Calculated properties

crystal	symmetry	case	theory	remark	electron effective mass m* [m0]
chlorothiazide (C7H6ClN3O4S2)	P1, triclinic	-	HSE06+D3	doubtful	4.72
RbYO2	R-3m, rhombohedral	-	GGA-PBEsol	-	0.58
RbAu2PSe4	I222, orthorhombic	biaxially strained by +1.5% in the (001) plane	MVS	-	0.87
C22H24S2	P-1, triclinic	-	r²SCAN+D4	-	3.71
potassium trichlorocuprate(I)	I4/mmm, tetragonal	-	TASK	-	0.61
Ga2S2ClI	Pmm2	-	LDA	-	1.03
LaAlOSe2	P4/nmm, tetragonal	-	r²SCAN	-	1.35
TlVF8	Amm2, orthorhombic	uniaxial [001] strain of +1%	WC	-	0.49
β-SrGeP2O8	-	-	HSE	-	0.60
Ca2BiTaO6	C2/m, monoclinic	-	SCAN	-	0.47
Ti2PtNiGe2	R3m, rhombohedral	-	mTASK	-	2.83
PbGe3O8	C2/m, monoclinic	uniaxial [010] strain of -1.6%	r²SCAN	-	0.21
BeO	P42/mnm	-3% uniaxial strain along [100]	LDA (VWN)	-	0.62
Lu3Cu3SeS5	P31m	-	r²SCAN	-	0.73
NaCu2VS4	P-42m, tetragonal	+2.4% [110] uniaxial strain, lateral dimensions fixed	HSE	-	2.73
LiHg2InSe2S2	P-4, tetragonal	biaxially strained by +2% in the (001) plane	mBEEF	-	0.15
C7H3F2P	P21/m, monoclinic	-	rVV10	-	2.45
BaAl2O4	P6322	-	GGA-PBEsol	-	0.43
rhombohedral perovskite BiAlO3	-	biaxially strained by -1% in the (10-10) plane	r²SCAN	-	0.37
LiBiSi2O6	R3, rhombohedral	-	SOGGA	-	0.31
Li2CdSTe	P3m1, trigonal	(0001) in-plane biaxial strain of +4.5%, no out-of-plane cell relaxation	GGA-PBEsol	-	0.14
LiY2RuO6	P21/c, monoclinic	-	r²SCAN	doubtful	1.92
Ti2Si3C5	I-4m2	-	rMS-RPBEl	-	0.42
C7H6IN3O4S2	P1	-	LDA	doubtful	4.58